According to ωB97M-V//r2SCAN+rVV10, the reaction Mg(C2H5)* + F* → Mg vacancy + MgF(C2H5)(g) at a top Mg atom (originally bonded to 5 F) on MgF2(110) (1.58 nm² cell) (remark: not checked against measurements) has an energy cost of releasing the etch product from the surface into the gas phase of 4.52 eV.
According to ωB97M-V//r2SCAN+rVV10, N2O adsorbed on fluorinated rutile SnO2(110), with 4.7 terminal F and 4.7 bridging F per nm² (coverage 0.78 per nm², intact) (remark: not checked against measurements; depends on the slab's thickness) has a ΔE_ads (negative means binding) of -0.28 eV.
According to r2SCAN, an O atom (bonded to 3 In and 1 Ga; 3.65 Å from the defect) at interstitial H (charge -1; as a hydroxyl; nearest metals In at 2.7 Å, In at 2.9 Å, Ga at 3.1 Å, Ga at 3.2 Å and In at 3.2 Å) in amorphous In-Ga-Zn oxide (In:Ga:Zn = 1:2:1) (remark: not checked against measurements; a learned potential made the glass; metals trap two of the electrons, and in HSE06 such forms are almost never as stable as charge +1; includes a lasting rearrangement of the glass; without the cell's charged background, about 0.2 eV higher per unit of positive charge; with the core hole its sign may differ) has an initial-state contribution to the O 1s binding energy shift from the average over O atoms in the defect-free film of -0.15 eV and an initial-state O 1s core-level shift (CLS) from the same atom's binding energy in the pristine structure of -0.29 eV.
According to PBEsol, the band of the symmetric N-H stretch of hydrogen-bonded NH2 bonded to Si (one mode per cell) at the reacting site after the step N-H* + RuCp2 → N-Ru(C5H5)* + CpH on β-Si₃N₄(0001) covered with NH₂ (6.0 nm⁻²) and NH (6.0 nm⁻²) (computational cell 1.5 nm² in area) (remark: such values missed their lab check in r2SCAN+rVV10; the product may have lower forms) has a harmonic vibrational frequency of 3318 cm^-1.
According to HISS, interstitial C near the interface of SiO2 on 4H-SiC(11-20) (6.3 Å into the 4H-SiC from interface 2, bonded to 1 C + 2 Si at charge +2, bonded to 1 C + 3 Si at charge -2) (remark: one site in one model; the same calculation in HSE06 missed its lab check) has a (+2/+1) charge transition level above the VBM of 4H-SiC of 1.05 eV, a (+1/0) charge transition level above the VBM of 4H-SiC of 1.81 eV, a (0/-1) charge transition level above the VBM of 4H-SiC of 2.88 eV and a (-1/-2) charge transition level above the VBM of 4H-SiC of 3.26 eV.
According to harmonic transition-state theory on RPBE//rev-vdW-DF2, the reaction SiH3N(CH3)2* → N(CH3)2* + SiH3* on Si-terminated MnP-type RhSi(011) (axes b < a < c) precovered with 3.8 CH2CHCH2 per nm² (slab area 1.58 × 10⁻¹⁴ cm² per cell) (remark: the layer has a lower arrangement that the search missed; the layer rearranges into a higher form than its reference, and a lower one may exist; any barrier to entering the layer is left out; only an estimate, as no saddle converged; may be too fast, as any rise to the separated fragments isn't counted) has a log10 of the reactive sticking coefficient at 300 °C, neglecting site blocking by the layer of -12.7.
At the HSE06+D3(BJ) level, an N-vacancy–F complex near the interface of h-BN on a single MoS₂ layer (1.8 Å into the h-BN from interface 1) (remark: one site in one model; its depth differs with its charge) shows a spin-only total magnetic moment of the supercell, charge state 0 of 0.00 Bohr magnetons, a length of the shortest bond formed by the F atom, with B, charge state 0 of 1.348 Å and an IAO atomic charge of F for the defect in charge state 0 of -0.34 e.
According to LAK on r2SCAN geometries, cubic In₂O₃ (space group Ia-3) in which Mn replaces 3.12% of the In atoms (9.5×10²⁰ cm⁻³) (periodic neutral impurity centers of point group 2, first coordination shell of 6 O, pristine r2SCAN lattice vectors, non-SOC calculation) (remark: not checked against measurements; another form is close in energy, and other methods may prefer it) has an atom-projected weight of Mn at the conduction band edge E_C of 0.9 % and a CB edge exchange splitting (minority spin minus majority spin) of 0.003 eV.
According to TASK, O vacancy with 2 added H atoms near the amorphous ZrO₂/amorphous Al₂O₃ interface (0.1 Å into the a-Al₂O₃ from interface 1) (remark: one site in one model; the same calculation in HSE06 missed its lab check) has a +2/0 trap level above the valence band edge of amorphous ZrO₂ of 3.05 eV.
According to r2SCAN on HSE06 geometries, vanadium (V, which isn't a vacancy) on Si's site next to a vacancy of C in 4H-SiC in P63mc (4H polytype, charge -2, spin 1/2, on the hexagonal site of C and the quasi-cubic site of Si, about Cs symmetry, nucleus: Si with 4 C at 1.85 to 1.90 Å, 2.99 Å from the atom with the most spin, mean of 2 alike) (remark: the isotropic part lacks core polarization) has a ²⁹Si isotropic hyperfine coupling constant of -24.4 MHz and an anisotropic ²⁹Si hyperfine constant b (A∥ = a + 2b) of -0.85 MHz.
At the HSE06 on r2SCAN geometries level, an O atom (bonded to 2 In and 1 Ga at 1.86 to 2.17 Å) in amorphous In-Ga-Zn oxide (In:Ga:Zn = 4:1:1) (defect-free, quenched sample 7) (remark: such values missed their lab check; a learned potential made the glass) shows a ¹⁷O QCC (C_Q) of 6.03 MHz.
According to HSE06 on r2SCAN geometries, a Ga atom (bonded to 5 O at 1.85 to 2.06 Å) in glassy Ga₂O₃ (non-defective cell, melt-quench realization 6) (remark: such values missed their lab check; a learned potential made the glass) has a ⁷¹Ga quadrupolar coupling constant C_Q of -11.3 MHz.
At the HSE06 ΔSCF on r2SCAN+rVV10 geometries level, an F atom (bonded to 2 Zn of the surface) of the adsorbed product of the step WF5* → WF4* + F* (earlier: WF6 dissociates at its bond to F) on wurtzite (B4) ZnO with a bare (101̄0) surface (adsorption density 0.75 nm⁻²) (remark: not checked against measurements; the product may have lower forms) shows a ΔBE(F 1s) vs. F bonded to W in WF₆(g) of -4.65 eV.
At the HSE06 level, Ti on Zr's site next to interstitial O in monoclinic ZrO2 in P21/c (in its lowest form at each charge) (remark: not checked against measurements) shows a Fermi level above E_V at which the stable charge state changes between 0 and -2, for a hydrostatic volume change of -1.5% of 2.353 eV, a Fermi level above E_V at which the stable charge state changes between 0 and -2, for a hydrostatic volume change of +1.5% of 2.443 eV, an ε(0/-2) − E_VBM at -2% biaxial (001) strain of 2.511 eV, an ε(0/-2) − E_VBM at +2% biaxial (001) strain of 2.378 eV, an ε(0/-2) − E_VBM under [100] uniaxial stress at -1% strain of 2.366 eV and an ε(0/-2) − E_VBM under [100] uniaxial stress at +1% strain of 2.426 eV.
At the r2SCAN+rVV10 level, the reaction In-O + NH3 → In-NH2 + H-O of one molecule with one In-O bond in InGaZnO₄ with an amorphous structure (average of 3 typical bonds) (remark: barely checked against measurements; a learned potential made the glass; probably about 0.2 eV too low, to judge by coupled cluster on molecules; the search is unsure in glasses with a metal; at some sites the attacked bond doesn't fully break) shows a relative TS energy ΔE_TS (w.r.t. the gas-phase reactant and guest-free glass) of 2.08 eV.
At the PBEsol with a finer k-mesh on r2SCAN+rVV10 geometries level, a wurtzite-phase Al₀.₇₅Y₀.₂₅N(0001) layer between two molybdenum (110) contacts held at the same potential (N = 8 cation planes, ordered supercell with zigzag chains of the less abundant cation, bcc Mo adapted to the film's in-plane lattice, single domain) (remark: the same calculation in r2SCAN+rVV10 missed its lab check; the electrode is strained by up to 5.1%; an interface reacted; includes any change in the interface's bonding) shows an electron barrier with polarization pointing away from the electrode minus that with it pointing toward the electrode of -0.68 eV.